DFT results

Q: What does r²SCAN give for Zn8RhMg3 [R3m, no. 160]?
A: The E_f is -0.2 eV per atom.

Task: estimate the r²SCAN result for Zr3ZnAl2 [P4/mmm].
Answer: E_f -0.4 eV per atom

Task: estimate the r2SCAN+U+rVV10 result for RaCoCl4 [I41/amd].
Answer: E_f -1.9 eV per atom

Task: estimate the r²SCAN result for CsKCdF4 [I4mm].
Answer: E_f -2.8 eV per atom

Q: What does r²SCAN give for Pd9V2Hf [I4/mmm, no. 139]?
A: The E_f is -0.5 eV per atom.

Q: What does r²SCAN give for Rh3TiLa2As4 [P-4m2, no. 115]?
A: The E_f is -1.1 eV per atom.

Q: What does r²SCAN give for In3Mg5Ba2 [Ibam, no. 72]?
A: The E_f is -0.3 eV per atom.

Q: What does r²SCAN give for V2CSb [P63/mmc, no. 194]?
A: The E_f is -0.4 eV per atom.

Q: What does r²SCAN give for AlAuSc4C2 [P-6m2, no. 187]?
A: The E_f is -0.6 eV per atom.

Task: estimate the r²SCAN result for SrRu2Zn2B [P4/mmm].
Answer: E_f -0.2 eV per atom

Task: estimate the r2SCAN+U result for Li2NiCoF6 [R3].
Answer: E_f -2.7 eV per atom

Task: estimate the r2SCAN+rVV10 result for PuSrI4 [C2/m, no. 12].
Answer: E_f -1.6 eV per atom